Computed values

Within HSE06, LiCuHgSiS4 (space group I-4) is found to have a formation energy per atom of -0.73 eV per atom.

Within vdW-DF3-opt2, Ti2TaRu3 (space group Cmmm, #65) (remark: doubtful: it includes the strain energy of another functional's geometry) is found to have a formation energy per atom of -0.62 eV per atom.

Within r2SCAN, Sc2NiB4 (space group Ibam, #72) is found to have a formation energy per atom of -0.08 eV per atom.

rocksalt YS (space group Fm-3m, #225) was studied in PBEsol, where its formation energy per atom equals -2.17 eV per atom.

Within SevenNet-0 (machine-learned potential), RbBaAs (space group P-62m, #189) is found to have a formation energy per atom of -0.66 eV per atom.

Ce2TiO6 (space group P-3m1, #164) was studied in optB86b-vdW (remark: doubtful: it includes the strain energy of another functional's geometry), where its formation energy per atom equals -3.41 eV per atom.

Ba2Al2O5 (space group P4/mmm, #123) was studied in PBEsol (remark: doubtful: two programs disagree under PBEsol), where its formation energy per atom equals -2.90 eV per atom.

Within WC, Mg2RuAl (space group P6_3/mmc, #194) (remark: doubtful: it includes the strain energy of another functional's geometry) is found to have a formation energy per atom of -0.18 eV per atom.

Within mBEEF, Ba2FeTaO6 (space group P4/mmm, #123) (ordered P4/mmm structure with 67% unlike-atom pairs) (remark: not the ground state; doubtful: it includes the strain energy of another functional's geometry) is found to have a formation energy per atom of -2.85 eV per atom.

Within PBEsol, Pt8Al (space group I4/mmm, #139) is found to have a formation energy per atom of -0.33 eV per atom.

Within rVV10, Ta2MoSe4Te2 (space group P3m1, #156) is found to have a formation energy per atom of -0.53 eV per atom.

Mn14CrCo (space group P4/mmm, #123) was studied in PBEsol, where its formation energy per atom equals 0.02 eV per atom.

Within r2SCAN, Zn2In2N2SO (space group Pm) is found to have a formation energy per atom of -0.60 eV per atom.

WPd2NiGe2 (space group P-4m2) was studied in PET-OMat-S (machine-learned potential), where its formation energy per atom equals -0.08 eV per atom.

Within r2SCAN, Ni3Ge (space group P6_3/mmc, #194) is found to have a formation energy per atom of -0.21 eV per atom. Measurements on Ni3Ge (Pm-3m) find a formation enthalpy of -117 kJ/mol.

Within PET-MAD-S 1.6 (machine-learned potential), ordered Hf0.5Zr0.5N (space group P-6m2, #187) (initialized in the P-6m2 phase) is found to have a formation energy per atom of -1.95 eV per atom.

Within r2SCAN, NiCuAl2 (space group Cmme, #67) is found to have a formation energy per atom of -0.39 eV per atom.

TiAgB (space group P-3m1, #164) was studied in r2SCAN, where its formation energy per atom equals -0.52 eV per atom.

Y3Sc3C2 (space group C2/m) (C2/m order with 50% unlike pairs) was studied in HSE06 (remark: doubtful: it includes the strain energy of another functional's geometry), where its formation energy per atom equals -0.32 eV per atom.

Within vdW-DF2, ordered Ta0.5Nb0.5Co2 (space group F-43m, #216) is found to have a formation energy per atom of -0.18 eV per atom.

Within PET-MAD-S 1.6 (machine-learned potential), K6Na6BiAs3 (space group Cm, #8) is found to have a formation energy per atom of -0.52 eV per atom.

Pb2H3Br (space group P-3m1, #164) was studied in SevenNet-0 (machine-learned potential) (remark: doubtful: it relaxed to a cell whose proportions differ from the given one's by over 8%), where its formation energy per atom equals 0.10 eV per atom.

Ta5Mn4Ni (space group P4/mmm, #123) was studied in PBEsol, where its formation energy per atom equals -0.23 eV per atom.

ordered Sr5N2Se0.5S1.5 (space group P1, #1) was studied in TM (remark: doubtful: it includes the strain energy of another functional's geometry), where its formation energy per atom equals -1.25 eV per atom.